| formula | symmetry | case | theory | remark | result |
|---|---|---|---|---|---|
| amorphous indium gallium zinc oxide with an atomic ratio of In:Ga:Zn = 1:2:1 | - | O vacancy (charge +1; the missing O was bonded to 1 In, 1 Ga and 1 Zn; nearest metals Ga at 1.9 Å, In at 2.1 Å, Zn at 2.1 Å, Zn at 3.4 Å and Ga at 3.5 Å) | HSE06 on r2SCAN geometries | not checked against measurements; a learned potential made the glass; this form is never the stable one in HSE06 | standard deviation of the whole ESR pattern from In, Ga and H hyperfine splittings 140.1 mT; standard deviation of the whole ESR pattern from In, Ga and H hyperfine splittings (without the nucleus that adds most) 35.6 mT; participation ratio of the spin (as a share of a cell of about 170 atoms) 0.050 |
| freestanding (101)-oriented Hf<sub>0.5</sub>Zr<sub>0.5</sub>O<sub>2</sub> thin film 7 cation layers thick, cut from the ferroelectric orthorhombic Pca2_1 phase | - | polar axis c, Hf and Zr in alternate planes, bare | r2SCAN+rVV10 | this method missed its lab check | change from the bulk in the spacing between cation layers 1 and 2 (counted from the polarization's positive face) -25.2 %; change from the bulk in the spacing between cation layers 2 and 3 (counted from the polarization's positive face) 12.4 %; change from the bulk in the spacing between cation layers 3 and 4 (counted from the polarization's positive face) -4.7 %; change from the bulk in the spacing between cation layers 4 and 5 (counted from the polarization's positive face) 3.2 %; change from the bulk in the spacing between cation layers 5 and 6 (counted from the polarization's positive face) 6.0 %; change from the bulk in the spacing between cation layers 6 and 7 (counted from the polarization's positive face) -11.8 % |
| orthorhombic TiSi<sub>2</sub> | Fddd | C54 structure, axes b < a < c, in tension along [001], other stresses relaxed | r2SCAN | past the first instability in r2SCAN | distance between the Ti-Si neighbours that the load stretches most (at 10% tensile strain) 2.724 Å; distance between the Ti-Si neighbours that the load stretches most (at 12.5% tensile strain) 2.769 Å; distance between the Ti-Si neighbours that the load stretches most (at 15% tensile strain) 2.814 Å; distance between the Ti-Si neighbours that the load stretches most (at 17.5% tensile strain) 2.858 Å; distance between the Ti-Si neighbours that the load stretches most (at 20% tensile strain) 2.902 Å; distance between the Ti-Si neighbours that the load stretches most (at 22.5% tensile strain) 2.945 Å |
| amorphous Al<sub>2</sub>O<sub>3</sub> with 7.2 OH per 100 Å² of surface | - | reaction O-H* + AlMe2(OiPr) → O-AlMe(OiPr)* + CH4 (AlMe2(OiPr) = isopropoxodimethylaluminium) at a full inhibitor layer of aniline (bound by aniline + OH* → C6H6N* + H2O; 4.5 per nm²), 1.11 nm² cell, gas at 10 Pa | transition-state theory on rev-vdW-DF2//r2SCAN+rVV10 | not checked against measurements; one patch of a glass that a learned potential made; the slab has a lower form; with estimated vibrations | Arrhenius activation energy of the reaction from the adsorbed state (250 °C) 1.38 eV; log10 of the rate constant of the reaction from the adsorbed state in s⁻¹ (250 °C) -4.9; log10 of the reaction probability per collision (250 °C) -19.1 |
| transition state of the gas-phase ligand exchange ZrCl4 + SiH3N(CH3)2 → Zr(N(CH3)2)Cl3 + SiH3Cl | - | singlet path | ωB97X-D3(BJ) | - | Si-Cl distance (forming bond) 2.16 Å; Si-Cl Mayer bond order (forming bond) 0.84 |
| the gas-phase reaction Ga(dmae) → Ga + dmae | - | dmae: 2-dimethylaminoethoxo | a collision-limit estimate on r2SCAN-D4//PBE0-D3(BJ) | not checked against measurements | log10 of an upper bound on the high-pressure rate constant in s⁻¹ (200 °C) -27.1; log10 of an upper bound on the high-pressure rate constant in s⁻¹ (300 °C) -19.4; log10 of an upper bound on the high-pressure rate constant in s⁻¹ (400 °C) -13.9 |
| methylated amorphous SiO<sub>2</sub> with 2.8 Si-CH<sub>3</sub>/nm² and 1.4 OH/nm² (model of SiOCH) | - | reaction Ru(tmm)(CO)3 → Ru(tmm)(CO)2* + CO (Ru(tmm)(CO)3 = tricarbonyl(trimethylenemethane)ruthenium) at a full inhibitor layer of octylphosphonic acid (bound by OctPO3H2 + OH* → PC8H18O3* + H2O; 0.7 per nm²), 1.45 nm² cell, gas at 10 Pa | transition-state theory on r2SCAN+rVV10 | not checked against measurements; a spectator ligand has slipped on or left its metal; from a constrained structure, not a true saddle; one patch of a glass that a learned potential made; the constraint may raise the top; the slab may have a lower form; the true top may be higher; with estimated vibrations | log10 of the net rate per site in s⁻¹, ignoring competing reactions (150 °C) -22.6; log10 of the net rate per site in s⁻¹, ignoring competing reactions (250 °C) -18.4; log10 of the net rate per site in s⁻¹, ignoring competing reactions (350 °C) -15.5 |
| orthorhombic HfSi (201) | Pnma | outer planes as cut: HfSi/Si/Si/HfSi at depths of 0.0/0.6/0.9/1.6 Å, axes: 6.9 × 3.8 × 5.2 Å | RPBE//rev-vdW-DF2 | not checked against measurements | surface energy (at mid-range chemical potentials) 2.36 J/m² |